Simulation summary

amorphous Ga-Zn-O with Ga:Zn = 5:1, O atom (bonded to 2 Ga and 2 Zn; 2.60 Å from the defect) at an O vacancy with one H 3.9 Å away (charge +1; as H on metal; the missing O was bonded to 3 Ga; the metals nearest to the vacant site are Ga at 1.8 Å, Ga at 2.1 Å, Ga at 2.4 Å, Ga at 2.9 Å and Ga at 3.2 Å) by LAK on r2SCAN geometries (remark: such values missed their lab check; a learned potential made the glass) -> quadrupole coupling C_Q of ¹⁷O -3.22 MHz
amorphous In-Ga-O with In:Ga = 1:2, O atom (bonded to 1 In and 2 Ga; 2.90 Å from the defect) at an O vacancy holding one H (charge -1; as H on metal; the missing O was bonded to 1 In and 2 Ga; nearest metals Ga at 1.8 Å, In at 2.1 Å, Ga at 2.4 Å, In at 3.0 Å and Ga at 3.6 Å) by DFT (r2SCAN) (remark: such values missed their lab check; a learned potential made the glass; it may ionize in a larger cell; metals trap two of the electrons, and in HSE06 such forms are almost never as stable as charge +1) -> quadrupole coupling C_Q of ¹⁷O 5.44 MHz, field-gradient asymmetry η 0.27
amorphous Ga2O3, O atom (bonded to 3 Ga; 3.25 Å from the defect) at an O vacancy with one H 2.3 Å away (charge -1; as H on metal; the missing O was bonded to 3 Ga; the metals nearest to the vacant site are Ga at 1.0 Å, Ga at 1.7 Å, Ga at 3.0 Å, Ga at 3.5 Å and Ga at 3.6 Å) by DFT (r2SCAN) (remark: such values missed their lab check; a learned potential made the glass; metals trap two of the electrons; includes a lasting rearrangement of the glass) -> quadrupole coupling C_Q of ¹⁷O 5.11 MHz, field-gradient asymmetry η 0.63
amorphous Ga-Zn-O with Ga:Zn = 2:1, O atom (bonded to 2 Ga and 1 Zn; 2.64 Å from the defect) at interstitial H (charge -1; as H on metal; nearest metals Ga at 1.7 Å, Zn at 1.8 Å, Ga at 2.2 Å, Zn at 3.0 Å and Ga at 3.1 Å) by HSE06 on r2SCAN geometries (remark: such values missed their lab check; a learned potential made the glass; usually not the lowest form at this charge) -> quadrupole coupling C_Q of ¹⁷O 5.35 MHz
amorphous In-Ga-Zn oxide (In:Ga:Zn = 1:2:1), O atom (bonded to 2 Ga and 1 Zn; 3.32 Å from the defect) at interstitial H (charge +1; as a hydroxyl; nearest metals Ga at 2.5 Å, Zn at 2.5 Å, Zn at 2.6 Å, In at 2.8 Å and Ga at 3.0 Å) by DFT (r2SCAN) (remark: such values missed their lab check; a learned potential made the glass) -> quadrupole coupling C_Q of ¹⁷O 4.81 MHz, field-gradient asymmetry η 0.11
amorphous In-Ga-O with In:Ga = 2:1, O atom (bonded to 4 In; 2.72 Å from the defect) at an O vacancy holding one H (charge +1; as H on metal; the missing O was bonded to 4 In; nearest metals In at 2.2 Å, In at 2.2 Å, In at 2.5 Å, In at 2.6 Å and Ga at 3.6 Å) by LAK on r2SCAN geometries (remark: such values missed their lab check; a learned potential made the glass) -> quadrupole coupling C_Q of ¹⁷O -2.71 MHz
amorphous oxide with a metal composition of In:Ga:Zn = 2:3:1, O atom (bonded to 1 In, 1 Ga and 2 Zn; 2.79 Å from the defect) at interstitial H (charge -1; as H on metal; nearest metals Zn at 1.7 Å, Zn at 2.0 Å, In at 2.4 Å, In at 2.8 Å and Ga at 3.6 Å) by HSE06 on r2SCAN geometries (remark: such values missed their lab check; a learned potential made the glass; usually not the lowest form at this charge; includes a lasting rearrangement of the glass) -> quadrupole coupling C_Q of ¹⁷O -2.24 MHz
amorphous In-Zn oxide (In:Zn = 2:1), O atom (bonded to 2 In and 2 Zn; 2.58 Å from the defect) at an O vacancy holding one H (charge -1; as H on metal; the missing O was bonded to 4 In; nearest metals In at 2.0 Å, In at 2.2 Å, In at 2.3 Å, In at 2.6 Å and Zn at 3.5 Å) by DFT (r2SCAN) (remark: such values missed their lab check; a learned potential made the glass; it may ionize in a larger cell; metals trap two of the electrons, and in HSE06 such forms are almost never as stable as charge +1) -> quadrupole coupling C_Q of ¹⁷O 3.13 MHz, field-gradient asymmetry η 0.59
amorphous Ga-Zn-O with Ga:Zn = 1:1, O atom (bonded to 2 Ga and 1 Zn; 2.74 Å from the defect) at interstitial H (charge -1; as H on metal; nearest metals Zn at 1.6 Å, Zn at 2.0 Å, Zn at 3.2 Å, Ga at 3.2 Å and Zn at 3.5 Å) by HSE06 on r2SCAN geometries (remark: such values missed their lab check; a learned potential made the glass; usually not the lowest form at this charge) -> quadrupole coupling C_Q of ¹⁷O 5.08 MHz
amorphous In-Ga-Zn oxide (In:Ga:Zn = 1:3:6), O atom (bonded to 1 Ga and 2 Zn; 3.55 Å from the defect) at an O vacancy (charge +2; the missing O was bonded to 1 Ga and 3 Zn; nearest metals Ga at 2.0 Å, Zn at 2.1 Å, Zn at 2.7 Å, Zn at 2.8 Å and Ga at 3.4 Å) by LAK on r2SCAN geometries (remark: such values missed their lab check; a learned potential made the glass) -> quadrupole coupling C_Q of ¹⁷O 4.21 MHz
amorphous In-Ga-Zn oxide (In:Ga:Zn = 1:4:1), O atom (bonded to 2 In and 1 Ga at 1.85 to 2.13 Å), defect-free, quenched sample 8 by HSE06 on r2SCAN geometries (remark: such values missed their lab check; a learned potential made the glass) -> quadrupole coupling C_Q of ¹⁷O 5.11 MHz
amorphous In-Ga-Zn oxide (In:Ga:Zn = 3:2:1), O atom (bonded to 1 Ga and 2 Zn; 3.80 Å from the defect) at an O vacancy (charge 0; the missing O was bonded to 2 In and 1 Ga; nearest metals In at 1.7 Å, In at 1.9 Å, Ga at 2.6 Å, Ga at 3.1 Å and Ga at 3.4 Å) by HSE06 on r2SCAN geometries (remark: such values missed their lab check; a learned potential made the glass) -> quadrupole coupling C_Q of ¹⁷O 5.72 MHz
amorphous In-Ga-O with In:Ga = 1:5, O atom (bonded to 2 In and 1 Ga at 1.80 to 2.19 Å), sample 8, generated by quenching, no defect introduced by HSE06 on r2SCAN geometries (remark: such values missed their lab check; a learned potential made the glass) -> quadrupole coupling C_Q of ¹⁷O 4.39 MHz
amorphous Ga-Zn-O with Ga:Zn = 1:5, O atom (bonded to 3 Zn at 1.90 to 1.93 Å), sample 3, generated by quenching, no defect introduced by DFT (r2SCAN) (remark: such values missed their lab check; a learned potential made the glass) -> quadrupole coupling C_Q of ¹⁷O 4.31 MHz, field-gradient asymmetry η 0.07
amorphous In-Zn-O with In:Zn = 1:2, O atom (neighbours Zn at 1.94 Å (which has 5 O), In at 2.08 Å (6 O), In at 2.08 Å (5 O); 3.18 Å from the defect) at an O vacancy holding one H (charge -1; as H on metal; the missing O was bonded to 3 Zn; nearest metals Zn at 1.7 Å, Zn at 1.7 Å, Zn at 2.8 Å, Zn at 3.1 Å and In at 3.1 Å) by DFT (r2SCAN) (remark: such values missed their lab check; a learned potential made the glass; it may ionize in a larger cell; metals trap two of the electrons, and in HSE06 such forms are almost never as stable as charge +1; includes a lasting rearrangement of the glass) -> quadrupole coupling C_Q of ¹⁷O 4.57 MHz, field-gradient asymmetry η 0.40
amorphous In-Ga-Zn oxide (In:Ga:Zn = 2:1:3), O atom (bonded to 2 In and 2 Zn; 2.78 Å from the defect) at an O vacancy holding one H (charge +1; as H on metal; the missing O was bonded to 2 In and 1 Ga; nearest metals In at 2.1 Å, In at 2.3 Å, Ga at 2.7 Å, Zn at 3.0 Å and Ga at 3.2 Å) by HSE06 on r2SCAN geometries (remark: such values missed their lab check; a learned potential made the glass; includes a lasting rearrangement of the glass) -> quadrupole coupling C_Q of ¹⁷O 3.51 MHz